First-principles data

Zn2SeTe (P3m1), (11-20) surface, 6.3 Å film by HSE06@PBE => theoretical direct band gap 2.842 eV; vs measured: bulk ZnSe0.5Te0.5 (alloy, F-43m): band gap 2.12 eV
zinc-blende CdTe (F-43m), (110) surface, 13.8 Å film by revTPSS => theoretical direct band gap 1.481 eV; vs measured: bulk CdTe (F-43m): band gap 1.45 eV (298 K)
SnGeSb4Se8 (Cm), sheet, 1 layer by vdW-DF-cx (remark: doubtful: the gap is so narrow that the bands may be crossed or inverted) => theoretical direct band gap 0.332 eV
B2AsSb (R3m), (11-20) surface, 7.0 Å film by DFT-HSE06 => theoretical direct band gap 1.530 eV
ZnSiN2 (R3m), (11-20) surface, 4.6 Å film by DFT (LDA) => theoretical direct band gap 1.433 eV
BiInSe3 (R3m) by HSE06@PBE => theoretical direct band gap 0.973 eV
AlPO$_4$ (P2$_1$) by DFT-HSE06 => theoretical direct band gap 7.325 eV
theta-Al$_2$O$_3$, (100) face, 17.4 Å slab by DFT-PBEsol => theoretical direct band gap 4.420 eV; vs measured: bulk Al2O3 (α, R-3c): band gap 8.7 eV (single crystal)